Computed values

| crystal | symmetry | system | functional | result |
|---|---|---|---|---|
| Mg4Pt3Al | P4/mmm | on the lattice of Mg4Pt3In | vdW-DF-cx | DOS within ~0.2 eV of E_F 0.325 states/eV per atom |
| Al2Ga3N3As2 | C2 | under biaxial strain of +1.5% in the (001) plane | SevenNet-0 (machine-learned potential) | mean atomic volume 16 Å³/atom |
| BiTe | P63/mmc | - | HSE12 | Fermi velocity averaged over the Fermi surface 6.048 10⁵ m/s |
| Tl2PdF3Br | Amm2 | - | WC | computed band gap 1.0 eV |
| C18H10S4 | P-1 | under an applied pressure of 2 GPa | DD-RSH-CAM | computed E_g (direct) 1.724 eV |
| ordered Sr0.25Ba0.75Au | P3m1 | - | PBEsol | C33 19.31 GPa; C44 4.53 GPa; Poisson's ratio (Hill) 0.337; aggregate compressional wave velocity V_P 2.150 km/s; v_t (polycrystal) 1.066 km/s; θ_D from elastic constants 105.9 K |
| TaCoTe2 | P21/c | under an applied pressure of 3 GPa | r2SCAN+D3(BJ) | DOS within ~0.4 eV of E_F 0.687 states/eV per atom |
| HfZrTi2O8 | Cm | - | HSE06 | computed band gap 4.3 eV |